DFT-r2SCAN gives PbGeSi (P-3m1) a mean density of states in a window of roughly ±0.2 eV centred on EF of 0.411 states/eV per atom.
r2SCAN-L gives PdCo3GeSi3 (R3) a mean density of states in a window of roughly ±0.2 eV centred on EF of 0.449 states/eV per atom.
DFT-r2SCAN predicts that tetragonal Pd2Ta3 (I4/mmm) (+1.5% biaxial strain in the (100) plane) has a mean density of states in a window of roughly ±0.2 eV centred on EF of 0.666 states/eV per atom and an average in-plane normal stress (+ tensile, − compressive) of 1.704 GPa.
DFT (LDA) predicts that TiNi2Si6 (P-3m1) (-3% biaxial strain in the (0001) plane) has a mean density of states in a window of roughly ±0.2 eV centred on EF of 0.390 states/eV per atom.
SCAN+rVV10 gives fluorite-type platinum dialuminide a mean density of states in a window of roughly ±0.2 eV centred on EF of 0.375 states/eV per atom and an avg. Fermi velocity vF of 10.35 10⁵ m/s.
DFT (LDA) predicts that tetragonal Ni2Ir4Ti2B (I4/mmm) has a mean density of states in a window of roughly ±0.2 eV centred on EF of 0.627 states/eV per atom.
DFT-HSE06 gives tetragonal Ir4Fe5 (I4/mmm) (+2.4% shear strain between [110] and [001]) (remark: not the ground state) a mean density of states in a window of roughly ±0.2 eV centred on EF of 0.422 states/eV per atom, a spin polarization ratio near the Fermi energy of 7.61 % and a highest spin moment of any atom of 3.253 μB.
DFT-PBEsol predicts that trigonal Cu3NiCo2 (P3m1) has a mean density of states in a window of roughly ±0.2 eV centred on EF of 0.922 states/eV per atom, a spin polarization ratio near the Fermi energy of -62.42 %, a highest spin moment of any atom of 1.623 μB, a magnetocrystalline anisotropy energy (MAE, easy axis positive) of 0.016 meV per atom, a magnetocrystalline anisotropy constant K (K > 0 for an easy axis) of 0.230 MJ/m³ and an element-resolved orbital moment for the most magnetic element of 0.065 μB.
r2SCAN-L predicts that tetragonal Cd3Pb2SeTe4 (I4mm) has a mean density of states in a window of roughly ±0.2 eV centred on EF of 0.208 states/eV per atom.
MS-B86bl gives tetragonal Au4Ti (I4/m) (+1% uniaxial strain along [100]) a mean density of states in a window of roughly ±0.2 eV centred on EF of 0.586 states/eV per atom.
AM05 gives tetragonal Cd3Fe4Ge (P4/mmm) (on the lattice of Fe4Al3Ge) a mean density of states in a window of roughly ±0.2 eV centred on EF of 0.868 states/eV per atom, a spin polarization ratio near the Fermi energy of -52.60 % and a highest spin moment of any atom of 1.766 μB.
DFT-HSE06 predicts that tetragonal IrSc2Mg (P4/mmm) (+0.5% biaxial strain in the (110) plane) has a mean density of states in a window of roughly ±0.2 eV centred on EF of 0.334 states/eV per atom and an avg. Fermi velocity vF of 6.976 10⁵ m/s.